Relaxed structures from a DFT study of the aqueous cleavage of the Si-O bond of Si(OH)3-OSiH3 (a cluster model of SiO2) by H3PO4; 3 further explicit waters

They can include metastable forms and fragments. Learned potentials proposed many of the starting structures.

The reactants' complex (15 H, 11 O, 1 P and 2 Si atoms, singlet), relaxed in B3LYP-D4 in a continuum of water:
29
pbc="F F F"
O -0.206 -1.069 0.928
Si 1.333 -0.485 0.819
O 1.813 -0.442 -0.739
O 1.334 0.977 1.544
O 2.349 -1.446 1.628
Si 3.84 -2.114 1.833
O -3.004 2.8 1.52
P -2.113 1.814 0.664
O -2.96 1.508 -0.607
O -2.107 0.567 1.615
O -0.74 2.318 0.357
O 0.485 1.573 -1.98
O -1.235 -2.317 -1.206
O -1.816 0.144 -2.398
H -0.563 -1.602 0.166
H 1.414 0.274 -1.296
H 0.64 1.599 1.217
H 4.678 -1.207 2.653
H 3.671 -3.408 2.532
H 4.483 -2.331 0.515
H -3.212 3.649 1.093
H -0.943 0.601 -2.441
H -1.385 -0.109 1.398
H 0.069 2.018 -1.202
H 0.91 2.268 -2.506
H -2.002 -2.884 -1.026
H -0.614 -2.877 -1.699
H -1.621 -0.75 -2.032
H -2.498 0.931 -1.35
